DFT results

Formula	System	Theory	Remark	¹³⁹La isotropic hyperfine coupling constant [MHz]	Anisotropic ¹³⁹La hyperfine coupling constant b (A∥ = a + 2b) [MHz]
A-type lanthanum sesquioxide	defect pair of Al on the La site and a missing O atom (Al_La–v_O), charge +1, spin 1/2, on the O site with 6 La at a mean 2.73 Å, about Cs symmetry, nucleus: La with 6 O at 2.34 to 2.77 Å, 3.89 Å from the atom with the most spin, mean of 2 alike	PBEsol on HSE06 geometries	the isotropic part lacks core polarization	209	21.9